First-principles data

DFT-r2SCAN predicts that rhombohedral PbSrPBr in R3m, #160 has a stiffness matrix element C33 of 25.96 GPa, a stiffness matrix element C44 of 10.88 GPa, a polycrystalline Poisson's ratio ν (Hill average) of 0.257, a polycrystalline longitudinal elastic wave velocity vl of 2.839 km/s, a transverse sound velocity vt of the polycrystalline aggregate of 1.625 km/s and a Debye temperature ΘD from the average sound velocity of 169.7 K.
WC predicts that ZnIn2SnAs4 in I-42m has a calculated VBM–CBM gap of 0.0 eV.
rev-vdW-DF2 gives GaAlSe2 in P-6m2 (-3% biaxial strain in the (0001) plane) a hole conductivity effective mass (directional harmonic mean) of 0.359 m_e, a median optical transition energy E_med of 4.747 eV, a strain energy of 16.81 meV atom⁻¹ and a mean biaxial stress (tension positive) of -3.685 GPa.
rVV10 predicts that VTe5 in Cmcm has a total magnetic moment per atom of 0.2 Bohr magnetons per atom.
rev-vdW-DF2 gives monoclinic ZrPtS4 in P2/m, #10 (+1% biaxial strain in the (100) plane) a mean atomic volume of 21 Å³ per atom.
evGW@r2SCAN predicts that rhombohedral ordered PbMgS1.5Se0.5 in R3m, #160 has a calculated lowest direct bandgap of 2.031 eV.
GW (G0W0@HSE06) gives monoclinic InSb3S2Te4 in Pm, #6 a calculated VBM–CBM gap of 0.7 eV.
DFT-PBEsol predicts that orthorhombic Ni2Cu7 in Immm, #71 (on the lattice of Ag2Cu7) has a total magnetic moment per atom of 0.1 Bohr magnetons per atom.
MACE-MPA-0 (machine-learned potential) gives orthorhombic ordered In0.5Ga0.25Al0.25Sb in Amm2, #38 (+1% biaxial strain in the (001) plane) a lowest optical-branch frequency at the BZ center (negative for an imaginary mode) of 35.65 cm^-1.
DFT-r2SCAN gives tetragonal MgLa2 in I4/mmm, #139 a K0 of 28 GPa.
DFT (LDA) predicts that rhombohedral Zn2Sc3AlO8 in R-3m, #166 (on the lattice of Zn2Ga3AlO8) has a calculated lowest direct bandgap of 3.489 eV.
DFT-r2SCAN gives Sr2PtAg in R3m a formation enthalpy of -0.5 eV per atom.